Calculated properties

| crystal | space group | case | theory | remark | result |
|---|---|---|---|---|---|
| NiSi | Pnma | free-standing 0.56 nm thick (001) film, 8 atomic layers, both faces Si-terminated and cut 0.59 Å above the next Ni layer, 300 K, current along [100] | PBEsol on rescaled r²SCAN geometries | not checked against measurements; a slightly lower magnetic state may exist | conductance per unit width in the ballistic limit 4.88 G₀/nm; G_ballistic/A 0.680 ×10¹⁵ S/m²; (G_bal/A)/(G_bal/A)_bulk 1.04; bulk-normalized conductivity (CRTA, same τ as bulk) 0.579 |
| gaseous InH3(PMe3) | - | name: trihydrido(trimethylphosphine)indium | ωB97X-D3(BJ) | - | ZPVE 3.622 eV |
| clean RuAl(110) surface after uptake of 4.0 I atoms/nm² | - | 1.00 nm² cell | rev-vdW-DF2//r²SCAN+rVV10 | r2SCAN+rVV10 missed its lab check on level shifts; r2SCAN+rVV10's magnetism here may be an artefact | φ 4.68 eV; change in work function from the unmodified surface -0.24 eV |
| the reaction Ir(CH2CHCHCH2)(Cp)* + H* → Ir(CH2CHCHCH2)* + CpH* on Ir(111) | - | - | r²SCAN+rVV10//rev-vdW-DF2 | the same calculation in rev-vdW-DF2 missed its lab check; the path may rise further; only an estimate, as no saddle converged | Ea relative to separately adsorbed reactants 1.09 eV |
| adsorbed F atom on suspended single-layer penta-PdS2 | - | - | HSE06 | such sites, shapes and spins missed their lab check | total spin magnetisation (q = +1) 0.0 μB; d(F–S) to the nearest neighbour at q = +1 1.60 angstrom; Δz of F above the outermost atomic plane (q = +1) 1.35 angstrom; Bader (QTAIM) charge of the F atom, q = +1 -0.67 e; total spin magnetisation (q = 0) 1 μB; d(F–S) to the nearest neighbour at q = 0 1.72 angstrom |
| amorphous HfO2 and amorphous SiO2 between TiN(001) electrodes with 1.7 more O per nm² | - | mean line of the regular N atoms inside the electrode in a stack | r²SCAN ΔSCF | one small model of the interface | N 1s CEBE (zero at EF, scale calibrated to one measured line) 397.18 eV |
| ZrO2 (polar orthorhombic Pca2₁) doped with Al on 6.25% of the cation sublattice and charge-balanced by vacancies on 1.56% of O sites | - | (001) film at -2% biaxial strain, one quasi-random Zr30Al2O63 cell | r²SCAN+rVV10 | not checked against measurements | unit-cell dimension a 5.151 angstrom; b 4.943 angstrom; c-axis lattice constant 5.131 angstrom |
| amorphous-phase InGaZnO4 | - | O atom (bonded to 3 Ga; 3.55 Å from the defect) at interstitial H (charge +1; as a hydroxyl; nearest metals Ga at 2.4 Å, Zn at 2.5 Å, In at 2.7 Å, Ga at 2.8 Å and In at 3.1 Å) | r2SCAN | such values missed their lab check; a learned potential made the glass | electric quadrupole coupling constant C_Q of the O-17 nucleus 5.81 MHz; asymmetry parameter of the nuclear quadrupole interaction 0.03 |
| reaction H2* + Cl* → HCl* + H* on Mo(321) | - | - | optB88-vdW//rev-vdW-DF2 | not checked against measurements | reaction energy E_rxn, non-interacting separate adsorbates 1.71 eV |
| single Au adatom on 4H-SiC(0001), with one H on each top Si atom | - | including any reaction with the surface | HSE06+D3(BJ)//r²SCAN+rVV10 | the same calculation in r2SCAN+rVV10 missed its lab check; it reacts with the surface, and a lower structure may well be missing | adatom binding energy Eb, free-atom reference (positive = bound) 1.00 eV |
| gas-phase reaction BMe2(NEtMe) → BHMe2 + MeN=CHMe | - | - | CCSD(T)//PBE0-D3(BJ) | not checked against measurements | ΔH_rxn at 298 K 208.6 kJ mol⁻¹ |
| a-In–Ga–Zn–O with cation ratio In:Ga:Zn = 4:2:3 | - | Ga atom (bonded to 4 O at 1.85 to 1.92 Å) (the lower in coupling of 2 such), defect-free, quenched sample 2 | r²SCAN with semicore states | such values missed their lab check; a learned potential made the glass | ⁷¹Ga quadrupole coupling constant (C_Q) -23.2 MHz |
| (0001)-oriented wurtzite AlN between short-circuited carbon-terminated TiC(111) electrodes | - | 8 cation planes thick, rock-salt TiC strained to fit the film, abrupt single-domain model, planes counted from the interface that the polarization points away from | r²SCAN+rVV10 | not checked against measurements | local cation–anion polar displacement normal to the interface at cation plane 1 0.60 angstrom; local cation–anion polar displacement normal to the interface at cation plane 2 0.63 angstrom; local cation–anion polar displacement normal to the interface at cation plane 3 0.62 angstrom; local cation–anion polar displacement normal to the interface at cation plane 4 0.62 angstrom; local cation–anion polar displacement normal to the interface at cation plane 5 0.62 angstrom; local cation–anion polar displacement normal to the interface at cation plane 6 0.62 angstrom |
| Hf0.5Zr0.5O2 in the monoclinic P21/c phase with cation-site fractions of 6.25% Al and 6.25% Ga and a compensating O-site vacancy fraction of 3.12% | - | stress-free, one quasi-random Hf14Zr14Al2Ga2O62 cell | HSE06 | not checked against measurements | calculated E_gap (counting any defect levels) 5.39 eV |
| a-Ta2O5 slab with 4.7 surface OH per nm² | - | reaction C2H5O* → C2H4 + O* + H* at a full inhibitor layer of ethanol (bound by EtOH + OH* → C2H5O* + H2O; 4.7 per nm²), 1.27 nm² cell | transition-state theory on rev-vdW-DF2//r²SCAN+rVV10 | r2SCAN+rVV10 missed its lab check on layers' densities and losses; one patch of a glass that a learned potential made; the loss may only thin the layer; the slab has a lower form | log10 of the net turnover frequency in s⁻¹ at 150 °C, neglecting competing reactions -8.9; log10 of the net turnover frequency in s⁻¹ at 250 °C, neglecting competing reactions -4.8; log10 of the net turnover frequency in s⁻¹ at 350 °C, neglecting competing reactions -2.0; log10 of the net turnover frequency in s⁻¹ at 450 °C, neglecting competing reactions 0.1 |
| a-SiO2 with 4.1 surface OH sites per nm² | - | band of the O-H stretch of hydrogen-bonded OH bonded to Si (the highest in wavenumber of 3 such; one mode per cell) at the reacting site before the step O-H* + O-Hf(C5H5)(NMe2)2* → (O)2Hf(C5H5)(NMe2)* + HNMe2 (earlier: HfCp(NMe2)3 binds at O-H and loses NMe2 as HNMe2), 1.5 nm² cell | rev-vdW-DF2 | one small patch, and a learned potential made the glass | avg. bond length (stretching bonds) 0.989 angstrom |
| bare Cu2O(111) | - | ordered monolayer of the alcohol C10H5F17O (R-OH → RO* + H*, R = 1H,1H,2H,2H-perfluorodecyl, H* on a surface anion), 1.61 molecules per nm², 1 per cell | r²SCAN+rVV10 on rev-vdW-DF2 geometries | this kind of calculation missed its lab check; such changes were mostly too negative; a non-stoichiometric surface may be more stable; protons moved, so the layer isn't quite the equation's product; includes a rearrangement of the surface; the reference surface relaxed to a lower form | work function change upon coating (vacuum level shift, no band bending) -1.05 eV |
| dissociative ionization of gaseous ZrCl2(OH)2 by electron impact to give ZrCl2(OH) + OH⁺ + 2 e⁻ | - | - | PBE0-D3(BJ)//ωB97X-D3(BJ) | not checked against measurements | 0 K thermochemical threshold energy 18.20 eV |
| a 6-atom Mo cluster on bare RuO2(110) | - | lowest form found, unreacted with the surface | r²SCAN+rVV10 | this method missed its lab check; a larger cell may hold a lower, longer shape; rests on an intact structure that is metastable against reacting with the surface; the slab's magnetism may be an artefact; the heaped form may be barely stable, or a saddle | island binding energy per atom with respect to well-separated adatoms (> 0 if bound) 0.83 eV; detachment energy of one atom to an isolated adatom -0.03 eV; formation energy per atom with respect to bulk metal 0.86 eV; cohesive energy per atom of the adsorbed cluster, including its bonding to the surface, vs. free atoms (positive = bound) 5.12 eV; energy cost of dividing into two surface-bound clusters with 3 and 3 atoms -0.50 eV |
| Si(111) with a single hydrogen atom chemisorbed on each first-layer silicon atom | - | etch step (*Si)SiHCl2 + HF(g) → *SiH + SiHCl2F(g) (HF breaking the last Si-Si back bond), 1.15 nm² cell | RPBE//r²SCAN+rVV10 | not checked against measurements | adsorption energy of the pre-reaction complex (negative if exothermic) -0.02 eV; E(separated products) − E(separated reactants) -1.41 eV; energy of reaction from infinitely separated reactants to surface-bound products prior to desorption -1.26 eV; E_des of the gaseous product -0.15 eV |
| O-site vacancy in 1:1 Ga:Zn amorphous oxide (cation atomic ratio) | - | 162-atom sample no. 2 | DD-PBE0 + transition-state theory with r²SCAN prefactors | a learned potential made the glass; not checked against measurements; corrected for the glass's own relaxation | log10 of the effective defect diffusivity in cm²/s at 100 °C, Fermi level at the conduction band minimum, including trapping at charge 0 -35.1; log10 of the effective defect diffusivity in cm²/s at 200 °C, Fermi level at the conduction band minimum, including trapping at charge 0 -28.0; log10 of the effective defect diffusivity in cm²/s at 300 °C, Fermi level at the conduction band minimum, including trapping at charge 0 -23.4; log10 of the effective defect diffusivity in cm²/s at 400 °C, Fermi level at the conduction band minimum, including trapping at charge 0 -20.2 |
| bare Cu(100) surface | - | ordered monolayer of the carboxylic acid C3H6O2 (R-COOH → RCOO* + ½ H2, R = ethyl) | r²SCAN+rVV10 on rev-vdW-DF2 geometries | this kind of calculation missed its lab check | molecular areal density of lowest energy per molecule (candidates 3.94, 4.51 and 5.26) 5.26 molecules/nm² |
| amorphous In-Ga mixed oxide with a molar In-to-Ga ratio of 3:1 | - | Ga atom (bonded to 4 O at 1.78 to 1.91 Å), defect-free, quenched sample 2 | LAK on r²SCAN geometries | such values missed their lab check; a learned potential made the glass | ⁷¹Ga quadrupole coupling constant (C_Q) -18.9 MHz |
| TaC | Fm-3m | F trapped at a vacancy of C, F next to 6 Ta and 12 C | r²SCAN+rVV10 on rescaled r²SCAN geometries | not checked against measurements | interstitial F–vacancy binding energy without zero-point correction (positive = attractive) 4.87 eV; F–vacancy binding energy (relative to interstitial F, positive for attraction, with r2SCAN ZPE correction) 4.90 eV |
| W | Im-3m | In on W's site at the top of the slip by 1/2[1-11] on (110) | r2SCAN | not checked against measurements | E_seg at the site nearest the fault plane, negative for binding -0.904 eV; Δγ per 1% of sites (dilute random solution estimate) -37.6 mJ/m² |
| gas-phase reaction AsMe2(NHMe) → AsMe2 + NHMe | - | - | CCSD(T)//PBE0-D3(BJ) | not checked against measurements | bond dissociation enthalpy at 298 K 264.1 kJ mol⁻¹ |
| reaction Ni(iPr-dad)2(g) + 2/3 Si3H8(g) → NiSi2(s) + 4 CH3C(CH2)NH2(g) + 2 C2H4(g) + 2/3 H2(g) | - | iPr-dad: 1,4-diisopropyl-1,4-diazabutadiene | r²SCAN+rVV10//rev-vdW-DF2 | this method missed its lab check, putting depositions too far uphill | E_elec(products) − E_elec(reactants) 0.37 eV; Gibbs free energy of reaction at 200 °C and 1 bar partial pressure of each gas -3.67 eV; Gibbs free energy of reaction at 300 °C and 1 bar partial pressure of each gas -4.51 eV; Gibbs free energy of reaction at 400 °C and 1 bar partial pressure of each gas -5.33 eV |
| lone Al atom on a free-standing graphene membrane with a divacancy, 4 of its perimeter carbon atoms being replaced by O | - | where it lands | r²SCAN+rVV10 | - | Al Bader charge 1.02 e; shortest Al-O distance 2.10 angstrom |
| otherwise clean Al0.25Ga0.75N(10-10) | - | reaction CH3* + H* → CH4(g) (recombinative desorption) at two bonded surface atoms (Ga-CH3 and N-H), 1.29 nm² cell | r²SCAN+rVV10 | not checked against measurements; one random arrangement of the alloy | net reaction energy to the desorbed, separated products 1.69 eV; pre-desorption reaction energy (to adsorbed products) 1.42 eV; desorption energy of the volatile product 0.27 eV |
| the gas-phase reaction H2O + SiH(OSiH3)3 → H2 + Si(OH)(OSiH3)3 | - | second reactant: a molecular model of a hydride; surface modeled: silica | PBE0-D3(BJ)//ωB97X-D3(BJ) | not checked against measurements | ΔH‡(298 K) relative to separated reactants on the singlet surface 125.8 kJ mol⁻¹ |
| O interstitial in amorphous In2O3 | - | at a site where it rests at charge 0 as a peroxide ion, with O bonded to In at 2.17 Å, In at 2.46 Å, In at 2.46 Å, and O bonded to In at 2.12 Å, In at 2.22 Å | r2SCAN | a learned potential made the glass; not checked against measurements, and a related check on crystals missed; a single hole may be bound too weakly; one site in one model; includes a lasting rearrangement of the glass | (0/-) charge transition level below the CBM 0.20 eV; (-/2-) charge transition level below the CBM 0.52 eV; (0/-) charge transition level above the VBM 0.88 eV; (-/2-) charge transition level above the VBM 0.56 eV |
| zinc blende Ga0.75Sc0.25N with Lu on 16.7% of the cation sites | - | stress-free, one quasi-random Ga28Sc12Lu8N48 cell | PBEsol | not checked against measurements | energy difference from the wurtzite phase, E − E_wurtzite 67.1 meV per formula unit |